Relaxed structures from a DFT study of a Ge vacancy near the interface of SiO2 on Si0.75Ge0.25(110) strained to Si

They can include metastable forms and reference structures, such as a clean host or a free molecule. Learned potentials proposed many of the starting structures, and made any amorphous part.

A periodic cell (Ge23H6O73Si128), relaxed in r2SCAN:
230
Lattice="10.8886 0 0 0 11.5491 0 -0.1192 0.8476 31.2664" pbc="T T T"
Si 1.499 0.293 0.639
Si 7.939 2.123 0.632
Si 1.512 4.065 0.557
Si 7.965 6.047 0.648
Si 2.861 6.007 0.694
Si 1.465 7.871 0.658
Si 2.729 9.849 0.722
Si 6.626 0.18 0.834
Si 2.904 2.171 0.784
Si 6.687 4.097 0.834
Si 8.075 9.902 0.813
Si 6.709 8.002 0.861
Si 0.004 0.248 2.522
Si 9.495 2.147 2.463
Si 0.019 4.068 2.465
Si 9.495 5.975 2.48
Ge 0.015 7.903 2.579
Si 9.532 9.873 2.641
Si 4.032 6 2.727
Si 3.993 9.856 2.711
Si 5.357 0.195 2.78
Si 4.055 2.13 2.795
Ge 5.408 4.074 2.807
Ge 5.399 7.947 2.819
Si 8.161 2.126 4.472
Si 1.292 4.093 4.498
Si 8.2 5.982 4.512
Si 1.242 0.2 4.559
Si 6.785 0.221 4.627
Si 2.673 5.982 4.623
Si 1.305 7.88 4.622
Ge 8.184 9.835 4.631
Ge 2.62 2.127 4.655
Si 6.857 4.063 4.655
Si 6.819 7.881 4.706
Ge 2.653 9.837 4.656
Ge 9.477 2.085 6.479
Ge -0.021 4.072 6.496
Si 5.467 4.06 6.543
Si 4.08 5.962 6.537
Si 9.502 6.017 6.481
Si 10.852 11.707 6.527
Ge 4.072 2.118 6.612
Si -0.014 7.902 6.569
Si 5.432 7.892 6.617
Si 4.079 9.822 6.595
Si 9.512 9.802 6.614
Si 5.472 11.72 6.584
Si 6.803 4.003 8.449
Ge 8.131 5.978 8.439
Si 2.682 2.122 8.549
Si 8.149 2.095 8.468
Si 1.321 4.02 8.486
Ge 2.707 5.952 8.51
Si 1.341 7.906 8.51
Si 2.735 9.79 8.54
Ge 1.313 11.714 8.512
Si 6.822 11.713 8.515
Si 6.739 7.907 8.587
Si 8.169 9.772 8.557
Si 9.488 2.109 10.414
Si -0.008 4.011 10.422
Ge 5.448 4.025 10.383
Ge 9.529 5.982 10.436
Si 4.017 2.115 10.463
Si 4.074 5.954 10.477
Si 0.093 7.864 10.51
Si 5.399 7.875 10.549
Si 9.495 9.724 10.526
Si 4.045 9.783 10.505
Ge 5.421 11.732 10.455
Si 10.796 11.69 10.484
Si 8.132 2.144 12.339
Si 1.378 4.034 12.337
Si 2.648 2.059 12.371
Si 6.748 4.038 12.367
Ge 8.095 6.003 12.423
Si 1.316 11.69 12.368
Si 6.791 11.769 12.415
Si 3.004 5.712 12.543
Ge 1.524 7.761 12.524
Ge 8.049 9.737 12.489
Si 2.735 9.818 12.464
Si 6.526 7.811 12.63
Si 5.123 4.227 14.036
Si 4.051 2.155 14.243
Ge 9.543 2.257 14.254
Si 0.074 4.187 14.287
Si 9.534 6.066 14.322
Si 5.439 11.813 14.321
Si 0.015 7.956 14.39
Si 9.497 9.839 14.392
Si 4.019 9.93 14.447
Ge -0.006 11.783 14.356
Si 5.06 7.825 14.706
Si 6.54 4.248 16.032
Si 1.707 4.376 16.006
Si 3.116 6.387 16.005
Si 2.808 2.295 16.214
Ge 8.099 2.34 16.186
Ge 8.023 6.106 16.177
Si 6.769 11.894 16.242
Si 8.074 9.953 16.257
Si 1.354 11.987 16.321
Ge 1.391 8.072 16.358
Si 6.66 8.082 16.439
Si 2.701 10.075 16.4
Si 0.302 4.365 17.9
Si 9.711 2.485 18.027
Si 9.546 6.043 17.977
Si 5.458 4.215 18.126
Si 4.086 6.115 18.136
Si 9.431 10.049 18.15
Si 4.146 2.275 18.175
Si 10.707 8.055 18.201
Si -0.042 11.922 18.213
Si 5.479 11.877 18.212
Si 5.324 8.044 18.422
Si 4.004 10.074 18.4
H 3.215 2.279 19.345
O 8.847 2.936 19.356
O 6.532 4.2 19.383
O 1.016 4.425 19.407
O 8.748 5.646 19.371
O 3.045 6.069 19.408
O 6.486 11.809 19.52
O 8.568 10.162 19.56
O 0.822 11.707 19.607
O 6.12 7.738 19.849
O 3.104 10.391 19.759
Si 8.068 4.262 19.872
Si 1.91 5.41 20.343
Si 0.268 7.981 20.493
Si 7.466 10.928 20.457
Si 1.73 10.747 20.557
O 1.033 9.341 20.942
O 1.04 6.622 20.97
H 9.841 7.987 21.158
O 6.68 9.798 21.311
Si 6.122 8.28 21.362
O 8.208 4.245 21.458
O 8.127 11.956 21.513
O 2.544 4.571 21.564
O 4.635 8.334 22.018
O 1.919 11.522 21.952
O 6.973 7.291 22.34
O 3.091 2.159 22.542
O 4.961 4.028 22.522
Si 3.361 3.749 22.669
Si 8.702 4.668 22.92
Si 7.719 0.888 23.003
O 6.628 2.07 22.975
O 9.178 6.223 23.026
Si 2.083 1.045 23.146
O 9.939 3.764 23.405
Si 8.101 7.337 23.517
O 0.718 1.771 23.627
Si 6.08 3.464 23.566
Si 4.446 8.419 23.626
O 8.422 8.929 23.694
O 9.042 1.319 23.794
O 7.355 4.434 23.812
O 7.022 11.226 23.783
O 3.195 9.346 24.006
Si 10.213 2.356 24.162
O 2.929 4.124 24.199
O 4.12 6.931 24.203
O 5.816 9.001 24.284
Si 7.231 9.784 24.434
O 2.693 11.85 24.457
H 0.362 9.31 24.918
O 0.79 10.167 24.877
O 5.313 3.3 24.995
Si 2.393 10.346 24.996
O 7.819 6.901 25.072
Si 3.867 3.838 25.503
Si 3.596 6.735 25.728
O 10.147 2.609 25.768
O 1.989 6.978 25.825
O 7.603 10.005 25.991
O 10.284 7.197 26.139
O 9.063 4.924 26.346
O 3.989 5.263 26.272
Si 8.805 6.518 26.302
O 3.216 2.726 26.466
O 2.891 10.094 26.526
H 6.624 0.751 26.56
O 4.341 7.872 26.589
Si 0.81 7.062 26.925
Si 9.472 3.48 26.951
Si 6.766 10.927 27.044
Si 4.064 9.294 27.31
O 5.33 10.261 27.254
O 8.146 2.815 27.617
O 8.133 7.071 27.659
O 1.379 1.331 27.795
Si 2.655 2.311 27.913
O 0.885 5.796 27.901
O 1.04 8.341 27.873
O 10.486 3.617 28.209
O 7.497 10.907 28.486
O 9.882 12.046 28.58
O 2.192 3.657 28.696
O 9.709 9.443 28.711
O 3.767 1.517 28.788
Si 0.808 4.486 28.822
O 7.407 4.957 28.934
O 3.839 8.877 28.866
Si 7.475 3.357 28.992
Si 7.427 6.557 29.01
Si 0.56 12.141 28.973
O 5.95 2.85 29.086
O 5.912 7.136 29.095
Si 0.385 9.199 29.058
O 1.137 10.633 29.139
Si 8.958 10.821 29.118
Si 4.808 2.062 29.899
Si 4.753 7.974 29.863
O 8.328 2.897 30.306
O 8.316 6.984 30.31
O 0.689 1.339 30.407
O 0.567 4.861 30.377
O 0.504 8.505 30.512
O 3.775 6.955 30.662
O 8.895 10.879 30.729
O 5.514 0.889 30.763
O 3.988 3.025 30.909
O 5.502 8.975 30.889
H 3.561 10.718 30.854
H 5.595 4.994 30.982

A periodic cell (Ge23H6O73Si128, charge +2), relaxed in HSE06:
230
Lattice="10.8886 0 0 0 11.5491 0 -0.1192 0.8476 31.2664" pbc="T T T"
Si 1.487 0.313 0.644
Si 1.503 4.084 0.558
Si 7.915 2.153 0.652
Si 2.847 6.03 0.69
Si 7.942 6.071 0.65
Si 1.453 7.893 0.656
Si 2.712 9.871 0.729
Si 2.89 2.191 0.792
Si 8.047 9.931 0.807
Si 6.606 0.21 0.852
Si 6.666 4.125 0.85
Si 6.69 8.027 0.859
Si 10.867 0.284 2.519
Si 9.475 2.185 2.472
Si -0.005 4.104 2.46
Si 9.471 6.007 2.482
Ge -0.01 7.934 2.572
Si 9.513 9.908 2.628
Si 4.011 6.034 2.731
Si 3.97 9.891 2.715
Si 5.33 0.228 2.791
Si 4.039 2.164 2.802
Ge 5.387 4.11 2.825
Ge 5.373 7.981 2.818
Si 8.134 2.17 4.468
Si 1.264 4.139 4.489
Si 8.176 6.023 4.507
Si 1.209 0.245 4.551
Si 6.761 0.267 4.625
Ge 2.587 2.172 4.646
Si 2.639 6.026 4.616
Si 1.274 7.923 4.612
Ge 2.619 9.88 4.649
Ge 8.159 9.879 4.615
Si 6.837 4.107 4.673
Si 6.798 7.922 4.699
Si 10.821 0.21 6.517
Ge 9.442 2.136 6.476
Ge 10.836 4.12 6.485
Si 4.064 6.014 6.514
Si 9.475 6.065 6.472
Si 10.837 7.954 6.548
Si 5.435 0.226 6.566
Ge 4.039 2.171 6.598
Si 5.438 4.107 6.558
Si 5.401 7.949 6.6
Si 4.052 9.877 6.575
Si 9.485 9.858 6.595
Ge 8.089 6.034 8.418
Si 2.657 2.173 8.54
Si 8.103 2.152 8.458
Si 1.29 4.061 8.481
Si 6.757 4.064 8.477
Ge 2.649 6.012 8.47
Si 1.308 7.982 8.478
Si 2.713 9.85 8.517
Si 8.126 9.855 8.517
Ge 1.285 11.77 8.496
Si 6.773 11.777 8.492
Si 6.721 7.979 8.553
Si 9.448 2.144 10.391
Ge 5.397 4.055 10.434
Si 10.821 4.054 10.392
Ge 9.492 6.038 10.403
Si 4.111 6.052 10.404
Si -0.018 7.977 10.419
Ge 5.398 11.776 10.448
Si 3.984 2.149 10.456
Si 5.409 7.969 10.521
Si 4.009 9.837 10.481
Si 9.421 9.826 10.485
Si 10.786 11.752 10.48
Ge 2.481 6.052 12.092
Si 8.135 2.137 12.344
Si 2.668 2.146 12.379
Si 1.275 4.038 12.353
Si 6.786 4.079 12.367
Ge 8.11 6.046 12.414
Si 1.269 8.057 12.427
Si 2.704 9.897 12.433
Si 1.308 11.78 12.368
Si 6.762 11.788 12.411
Ge 8.036 9.768 12.484
Si 6.528 7.836 12.593
Si 4.022 2.087 14.301
Ge 9.549 2.234 14.252
Si 5.602 3.771 14.319
Si 0.045 4.182 14.325
Si 9.536 6.07 14.31
Si 5.437 11.736 14.327
Si -0.026 7.985 14.381
Si 3.985 9.865 14.427
Si 9.459 9.854 14.407
Ge 0.009 11.769 14.365
Si 5.075 7.76 14.628
Si 1.699 4.308 16.023
Si 3.127 6.289 15.953
Ge 8.21 2.164 16.238
Ge 8.089 6.085 16.195
Si 2.814 2.242 16.277
Si 6.767 4.116 16.267
Ge 1.406 8.018 16.318
Si 8.046 9.875 16.273
Si 6.748 11.813 16.26
Si 1.362 11.93 16.333
Si 6.629 7.992 16.427
Si 2.716 10.016 16.404
Si 0.314 4.309 17.939
Si 9.584 6.005 18.008
Si 9.763 2.41 18.081
Si 4.12 6.038 18.105
Si 4.163 2.211 18.23
Si 5.498 4.132 18.238
Si 10.754 8.009 18.208
Si 9.434 9.986 18.156
Si -0.019 11.848 18.238
Si 5.483 11.81 18.24
Si 5.313 7.986 18.435
Si 4.006 10.013 18.418
O 8.807 2.887 19.319
O 8.716 5.592 19.34
O 3.022 5.969 19.31
H 3.22 2.221 19.383
O 1.024 4.346 19.433
O 6.514 4.158 19.527
O 6.522 11.74 19.502
O 8.599 10.112 19.567
O 0.844 11.615 19.607
O 6.114 7.692 19.842
O 3.116 10.333 19.765
Si 8.085 4.213 19.915
Si 1.943 5.344 20.336
Si 0.321 7.932 20.51
Si 7.493 10.876 20.471
Si 1.755 10.693 20.592
O 1.097 6.573 20.943
O 1.071 9.285 20.972
H 9.875 7.913 21.127
O 6.695 9.742 21.288
Si 6.139 8.227 21.37
O 8.352 4.187 21.47
O 2.615 4.539 21.54
O 8.14 11.92 21.506
O 4.655 8.28 22.015
O 1.926 11.502 21.954
O 7.011 7.248 22.326
O 3.085 2.132 22.52
O 4.992 3.97 22.517
Si 3.396 3.708 22.672
Si 7.746 0.853 23.007
O 6.659 2.034 22.986
Si 8.755 4.638 22.954
O 9.206 6.198 23.035
Si 2.094 1.024 23.158
O 9.979 3.746 23.471
Si 8.12 7.301 23.529
Si 6.107 3.427 23.574
Si 4.46 8.389 23.626
O 0.736 1.741 23.657
O 8.439 8.89 23.694
O 9.075 1.289 23.777
O 7.376 4.408 23.785
O 7.051 11.182 23.764
O 3.229 9.343 23.983
Si 10.232 2.32 24.199
O 2.962 4.09 24.191
O 4.108 6.916 24.208
O 5.844 8.957 24.259
Si 7.25 9.747 24.432
O 2.728 11.83 24.448
O 0.821 10.156 24.837
H 0.379 9.313 24.927
O 5.339 3.284 24.999
Si 2.419 10.328 24.982
O 7.833 6.864 25.076
Si 3.892 3.821 25.506
Si 3.601 6.721 25.738
O 10.126 2.558 25.801
O 1.998 6.966 25.856
O 7.605 9.983 25.984
O 10.288 7.168 26.151
O 4.004 5.248 26.263
Si 8.812 6.49 26.314
O 9.063 4.896 26.355
H 6.626 0.738 26.517
O 3.233 2.719 26.471
O 2.902 10.065 26.509
O 4.359 7.856 26.587
Si 0.81 7.058 26.944
Si 9.469 3.46 26.972
Si 6.769 10.922 27.022
O 5.335 10.255 27.242
Si 4.079 9.28 27.299
O 8.144 2.817 27.657
O 8.135 7.049 27.665
O 1.392 1.33 27.812
Si 2.662 2.317 27.917
O 0.885 5.807 27.934
O 1.016 8.347 27.88
O 10.493 3.616 28.216
O 7.501 10.927 28.461
O 9.888 12.055 28.592
O 2.194 3.663 28.693
O 9.697 9.458 28.735
O 3.772 1.537 28.803
Si 0.811 4.485 28.827
O 3.847 8.874 28.856
Si 7.473 3.369 29.022
O 7.4 4.965 28.975
Si 7.426 6.562 29.021
Si 0.564 12.144 28.981
O 5.952 2.866 29.127
O 5.916 7.143 29.115
Si 0.372 9.209 29.064
Si 8.948 10.841 29.114
O 1.131 10.636 29.157
Si 4.798 2.084 29.918
Si 4.752 7.983 29.863
O 8.321 2.921 30.345
O 8.306 6.998 30.327
O 0.687 1.341 30.418
O 0.57 4.852 30.386
O 0.496 8.521 30.522
O 3.77 6.978 30.677
O 8.85 10.909 30.724
O 5.489 0.915 30.797
O 3.973 3.043 30.928
O 5.485 8.989 30.895
H 3.557 10.741 30.875
H 5.556 5.016 31.017

A periodic cell (Ge23H6O73Si128, charge +1, net moment 1 μB), relaxed in HSE06:
230
Lattice="10.8886 0 0 0 11.5491 0 -0.1192 0.8476 31.2664" pbc="T T T"
Si 1.503 4.08 0.56
Si 1.49 0.309 0.651
Si 7.92 2.149 0.653
Si 2.849 6.026 0.688
Si 7.946 6.068 0.652
Si 1.453 7.889 0.661
Si 2.715 9.866 0.736
Si 2.892 2.188 0.796
Si 8.049 9.927 0.81
Si 6.607 0.207 0.851
Si 6.67 4.12 0.851
Si 6.692 8.023 0.862
Si 10.87 0.278 2.523
Si 9.478 2.178 2.474
Si -0.002 4.098 2.462
Si 9.474 6.001 2.483
Ge -0.008 7.929 2.577
Si 9.514 9.903 2.631
Si 4.012 6.028 2.725
Si 3.973 9.884 2.72
Si 5.334 0.223 2.792
Si 4.041 2.158 2.804
Ge 5.39 4.105 2.825
Ge 5.378 7.974 2.821
Si 8.138 2.162 4.472
Si 1.267 4.132 4.491
Si 8.18 6.015 4.511
Si 1.214 0.237 4.556
Si 6.765 0.258 4.627
Si 2.646 6.018 4.611
Si 1.278 7.913 4.617
Ge 8.164 9.871 4.62
Ge 2.591 2.165 4.651
Si 6.84 4.099 4.672
Si 6.802 7.915 4.703
Ge 2.624 9.871 4.656
Si 10.826 0.2 6.522
Ge 9.448 2.127 6.479
Ge 10.844 4.112 6.492
Si 4.06 6.005 6.513
Si 9.48 6.057 6.475
Si 5.439 0.215 6.57
Ge 4.045 2.162 6.604
Si 5.441 4.102 6.556
Si 5.407 7.934 6.604
Si 10.845 7.944 6.559
Si 9.49 9.847 6.601
Si 4.056 9.863 6.584
Ge 8.1 6.023 8.426
Si 8.106 2.14 8.46
Si 2.66 2.166 8.545
Si 1.3 4.06 8.483
Si 6.763 4.055 8.474
Ge 2.677 6 8.476
Si 1.315 7.959 8.49
Si 2.716 9.833 8.524
Si 8.13 9.839 8.525
Ge 1.293 11.757 8.502
Si 6.778 11.764 8.496
Si 6.721 7.963 8.563
Si 9.458 2.14 10.388
Si 10.84 4.043 10.403
Ge 5.4 4.069 10.423
Si 4.071 6.038 10.424
Ge 9.508 6.028 10.411
Ge 5.394 11.769 10.448
Si 3.991 2.153 10.46
Si 5.399 7.938 10.527
Si 0.015 7.956 10.453
Si 4.015 9.821 10.49
Si 9.435 9.8 10.49
Si 10.783 11.737 10.477
Si 8.134 2.14 12.331
Si 1.3 4.055 12.338
Ge 2.672 5.988 12.331
Si 2.652 2.136 12.374
Si 6.779 4.071 12.36
Ge 8.106 6.037 12.411
Si 1.327 7.98 12.435
Si 2.697 9.868 12.438
Si 1.313 11.762 12.359
Si 6.767 11.787 12.405
Ge 8.031 9.757 12.479
Si 6.518 7.824 12.604
Ge 9.546 2.244 14.244
Si 4.026 2.098 14.28
Si 5.5 3.877 14.267
Si 0.055 4.184 14.303
Si 9.542 6.074 14.304
Si 5.434 11.751 14.317
Si -0.009 7.986 14.36
Si 3.993 9.874 14.422
Si 9.467 9.853 14.394
Ge 0.004 11.775 14.351
Si 5.061 7.763 14.653
Si 3.145 6.314 15.938
Si 1.709 4.331 16.002
Ge 8.19 2.203 16.221
Si 6.731 4.143 16.21
Ge 8.079 6.096 16.181
Si 6.753 11.834 16.246
Si 2.812 2.257 16.253
Ge 1.408 8.028 16.308
Si 8.056 9.898 16.261
Si 1.361 11.945 16.319
Si 6.639 8.02 16.423
Si 2.713 10.03 16.391
Si 0.319 4.325 17.912
Si 9.581 6.015 17.988
Si 9.761 2.428 18.055
Si 4.119 6.056 18.095
Si 9.438 10.006 18.144
Si 4.165 2.229 18.203
Si 5.5 4.154 18.202
Si 10.747 8.022 18.189
Si 5.482 11.826 18.221
Si -0.019 11.869 18.222
Si 5.318 8.001 18.421
Si 4.005 10.028 18.401
O 8.828 2.9 19.318
O 8.73 5.604 19.338
O 3.041 5.987 19.323
H 3.23 2.24 19.364
O 1.027 4.368 19.412
O 6.523 4.165 19.49
O 6.508 11.752 19.501
O 8.595 10.13 19.556
O 0.845 11.64 19.599
O 6.111 7.707 19.84
O 3.118 10.348 19.756
Si 8.089 4.223 19.891
Si 1.941 5.361 20.321
Si 0.316 7.946 20.486
Si 7.487 10.889 20.455
Si 1.753 10.707 20.571
O 1.094 6.589 20.933
O 1.066 9.3 20.953
H 9.878 7.929 21.124
O 6.701 9.755 21.289
Si 6.137 8.243 21.361
O 8.326 4.198 21.456
O 2.593 4.548 21.538
O 8.132 11.932 21.5
O 1.922 11.505 21.947
O 4.654 8.3 22.015
O 6.999 7.261 22.327
O 3.075 2.14 22.52
O 4.978 3.981 22.51
Si 3.38 3.719 22.662
Si 8.74 4.645 22.935
Si 7.734 0.861 22.996
O 6.642 2.04 22.979
O 9.196 6.203 23.027
Si 2.082 1.028 23.146
O 9.965 3.752 23.454
Si 8.114 7.309 23.521
O 0.722 1.744 23.644
Si 6.095 3.435 23.561
Si 4.46 8.401 23.622
O 8.436 8.898 23.692
O 9.058 1.301 23.775
O 7.366 4.413 23.776
O 7.044 11.192 23.761
O 3.227 9.35 23.986
Si 10.22 2.329 24.185
O 2.951 4.099 24.185
O 4.106 6.926 24.203
O 5.84 8.967 24.266
Si 7.248 9.757 24.426
O 2.711 11.838 24.444
O 0.817 10.15 24.848
H 0.39 9.296 24.901
O 5.33 3.292 24.99
Si 2.415 10.335 24.981
O 7.832 6.871 25.071
Si 3.883 3.828 25.496
Si 3.596 6.728 25.731
O 10.123 2.57 25.789
O 1.993 6.972 25.849
O 7.609 9.993 25.978
O 10.286 7.171 26.15
O 3.997 5.254 26.256
Si 8.808 6.496 26.311
O 9.058 4.902 26.352
H 6.621 0.742 26.516
O 3.228 2.725 26.464
O 2.908 10.078 26.508
O 4.352 7.861 26.584
Si 0.808 7.061 26.941
Si 9.468 3.465 26.966
Si 6.772 10.927 27.02
O 5.342 10.253 27.24
Si 4.08 9.285 27.298
O 8.146 2.818 27.653
O 8.131 7.055 27.662
O 1.394 1.333 27.812
Si 2.664 2.321 27.912
O 0.886 5.81 27.93
O 1.018 8.35 27.878
O 10.496 3.621 28.206
O 7.507 10.933 28.456
O 9.893 12.057 28.593
O 2.196 3.668 28.685
O 9.701 9.461 28.73
O 3.778 1.541 28.793
Si 0.812 4.488 28.824
O 3.85 8.879 28.853
Si 7.476 3.37 29.021
O 7.404 4.966 28.963
Si 7.425 6.563 29.019
Si 0.569 12.146 28.983
O 5.953 2.87 29.123
O 5.913 7.141 29.108
Si 0.375 9.211 29.064
O 1.136 10.637 29.149
Si 8.952 10.843 29.115
Si 4.8 2.085 29.915
Si 4.751 7.982 29.862
O 8.323 2.921 30.341
O 8.305 6.997 30.323
O 0.694 1.339 30.418
O 0.572 4.851 30.382
O 0.498 8.524 30.52
O 3.765 6.976 30.666
O 8.851 10.906 30.722
O 5.494 0.916 30.79
O 3.969 3.041 30.922
O 5.489 8.983 30.892
H 3.555 10.736 30.876
H 5.566 5.011 31.011

A periodic cell (Ge23H6O73Si128), relaxed in HSE06:
230
Lattice="10.8886 0 0 0 11.5491 0 -0.1192 0.8476 31.2664" pbc="T T T"
Si 1.513 4.064 0.569
Si 1.505 0.291 0.668
Si 7.938 2.132 0.658
Si 2.86 6.01 0.702
Si 7.963 6.052 0.662
Si 1.465 7.874 0.68
Si 2.905 2.172 0.806
Si 2.731 9.849 0.753
Si 8.063 9.908 0.825
Si 6.622 0.191 0.856
Si 6.687 4.103 0.856
Si 6.705 8.004 0.876
Si 0.001 0.251 2.539
Si 9.496 2.151 2.482
Si 0.017 4.072 2.475
Si 9.492 5.976 2.494
Ge 0.01 7.905 2.599
Si 9.529 9.878 2.647
Si 4.028 6.003 2.736
Si 3.993 9.859 2.735
Si 5.354 0.199 2.8
Si 4.058 2.134 2.812
Ge 5.408 4.08 2.828
Ge 5.396 7.948 2.835
Si 8.159 2.129 4.483
Si 1.29 4.099 4.505
Si 8.201 5.986 4.523
Si 1.238 0.202 4.57
Si 6.784 0.226 4.64
Si 2.671 5.986 4.63
Si 1.303 7.882 4.64
Ge 8.183 9.838 4.639
Ge 2.617 2.132 4.666
Si 6.861 4.068 4.672
Si 6.82 7.882 4.719
Ge 2.651 9.84 4.675
Ge 9.476 2.086 6.487
Ge -0.024 4.076 6.503
Si 4.082 5.965 6.538
Si 9.504 6.023 6.487
Si 10.852 11.708 6.535
Ge 4.074 2.121 6.62
Si 5.468 4.065 6.555
Si -0.015 7.907 6.585
Si 5.432 7.895 6.625
Si 4.082 9.824 6.607
Si 9.513 9.805 6.621
Si 5.473 11.72 6.594
Ge 8.134 5.986 8.444
Si 8.144 2.093 8.472
Si 1.32 4.02 8.491
Si 6.808 4.006 8.454
Ge 2.705 5.955 8.506
Si 1.341 7.91 8.523
Si 2.737 9.79 8.546
Ge 1.312 11.713 8.518
Si 6.821 11.71 8.523
Si 2.679 2.124 8.553
Si 6.743 7.916 8.59
Si 8.175 9.775 8.562
Si 9.482 2.106 10.412
Si -0.015 4.007 10.42
Ge 5.446 4.027 10.382
Ge 9.537 5.989 10.439
Si 4.011 2.119 10.464
Si 4.09 5.966 10.453
Si 0.115 7.867 10.54
Si 5.406 7.882 10.548
Si 9.497 9.718 10.532
Si 4.038 9.777 10.511
Ge 5.412 11.732 10.459
Si 10.79 11.689 10.486
Si 8.128 2.142 12.333
Si 1.355 4.014 12.335
Si 2.642 2.056 12.367
Si 6.747 4.038 12.363
Ge 8.093 6.002 12.417
Si 1.314 11.685 12.363
Si 6.79 11.767 12.411
Si 1.501 7.799 12.523
Ge 8.042 9.73 12.488
Si 2.716 9.798 12.463
Ge 3.001 5.743 12.569
Si 6.517 7.804 12.637
Si 5.128 4.215 14.035
Si 4.048 2.148 14.233
Ge 9.541 2.255 14.245
Si 0.07 4.186 14.283
Si 9.544 6.071 14.305
Ge -0.007 11.781 14.347
Si 5.433 11.805 14.309
Si 0.03 7.962 14.358
Si 9.497 9.835 14.385
Si 4.013 9.921 14.437
Si 5.049 7.815 14.708
Si 6.547 4.252 16.015
Si 1.719 4.381 15.986
Si 3.132 6.392 15.987
Si 2.811 2.297 16.201
Ge 8.093 2.337 16.17
Ge 8.025 6.116 16.154
Si 8.071 9.952 16.245
Si 6.764 11.888 16.227
Ge 1.395 8.071 16.335
Si 1.359 11.988 16.305
Si 6.654 8.084 16.433
Si 2.701 10.076 16.387
Si 0.309 4.369 17.877
Si 9.717 2.489 18.001
Si 9.549 6.041 17.952
Si 5.471 4.212 18.104
Si 4.098 6.108 18.12
Si 9.43 10.056 18.133
Si 4.157 2.276 18.152
Si 10.702 8.055 18.175
Si -0.039 11.927 18.191
Si 5.477 11.871 18.197
Si 5.317 8.045 18.417
Si 3.997 10.075 18.387
H 3.231 2.29 19.323
O 8.86 2.937 19.332
O 8.748 5.64 19.34
O 6.543 4.19 19.357
O 1.018 4.428 19.382
O 3.064 6.035 19.391
O 8.578 10.181 19.544
O 6.48 11.795 19.503
O 0.822 11.712 19.583
O 3.099 10.402 19.741
Si 8.077 4.257 19.847
O 6.103 7.743 19.844
Si 1.916 5.402 20.322
Si 7.467 10.93 20.441
Si 0.277 7.979 20.463
Si 1.723 10.753 20.535
O 1.061 6.629 20.932
O 1.031 9.344 20.905
H 9.855 7.972 21.135
O 6.694 9.792 21.291
O 8.219 4.243 21.431
Si 6.127 8.281 21.357
O 8.111 11.963 21.501
O 2.527 4.567 21.555
O 1.89 11.52 21.937
O 4.647 8.34 22.022
O 6.979 7.296 22.334
O 3.046 2.155 22.527
O 4.935 4 22.507
Si 3.336 3.738 22.659
Si 8.685 4.661 22.9
Si 7.702 0.878 22.994
O 6.611 2.057 22.977
O 9.167 6.211 23.016
Si 2.048 1.038 23.134
O 9.908 3.751 23.403
Si 6.059 3.454 23.55
Si 8.101 7.329 23.516
O 0.685 1.758 23.625
Si 4.455 8.421 23.627
O 8.428 8.918 23.693
O 9.019 1.308 23.794
O 7.327 4.435 23.772
O 7.013 11.207 23.761
O 3.221 9.366 24.002
Si 10.185 2.347 24.162
O 2.918 4.112 24.191
O 4.101 6.943 24.204
O 5.832 8.98 24.287
Si 7.239 9.776 24.426
O 2.668 11.851 24.443
H 0.401 9.27 24.906
O 0.807 10.135 24.88
O 5.302 3.302 24.983
Si 2.403 10.347 24.993
O 7.834 6.893 25.072
Si 3.858 3.836 25.493
Si 3.587 6.738 25.728
O 10.119 2.604 25.766
O 1.983 6.98 25.845
O 7.615 10.017 25.975
O 10.284 7.182 26.166
O 3.982 5.263 26.254
Si 8.803 6.511 26.313
O 9.049 4.918 26.356
H 6.618 0.752 26.547
O 3.215 2.73 26.466
O 2.916 10.1 26.518
O 4.338 7.867 26.59
Si 0.809 7.065 26.95
Si 9.468 3.479 26.959
Si 6.778 10.931 27.032
O 5.352 10.248 27.249
Si 4.08 9.293 27.307
O 8.155 2.819 27.651
O 8.123 7.063 27.666
O 1.399 1.33 27.826
Si 2.667 2.32 27.92
O 0.896 5.81 27.933
O 1.032 8.348 27.891
O 10.502 3.627 28.196
O 7.519 10.922 28.464
O 9.902 12.048 28.607
O 2.2 3.665 28.693
O 9.715 9.452 28.74
O 3.79 1.541 28.79
Si 0.817 4.488 28.829
O 3.86 8.882 28.863
Si 7.486 3.366 29.024
O 7.414 4.962 28.959
Si 7.426 6.558 29.025
Si 0.578 12.139 28.999
O 5.964 2.863 29.124
O 5.913 7.13 29.112
Si 0.388 9.204 29.081
Si 8.963 10.832 29.128
O 1.148 10.631 29.16
Si 4.812 2.077 29.919
Si 4.756 7.977 29.871
O 8.335 2.913 30.339
O 8.31 6.989 30.326
O 0.705 1.328 30.434
O 0.578 4.844 30.388
O 0.511 8.517 30.534
O 3.768 6.97 30.669
O 8.862 10.889 30.733
O 5.509 0.906 30.789
O 3.978 3.028 30.924
O 5.504 8.969 30.901
H 3.565 10.716 30.888
H 5.592 4.995 31.008
